DFT results

Task: estimate the r2SCAN result for LaAl3Si (I4mm, No. 107).
Answer: bulk modulus 80 GPa

Task: estimate the r2SCAN result for MgMnAu4Al2 (R-3m, No. 166).
Answer: modulus of the aluminum nuclear quadrupole coupling e²Qq/h 0.336 MHz and position of the highest-frequency peak in the aluminum NQR spectrum 0.101 MHz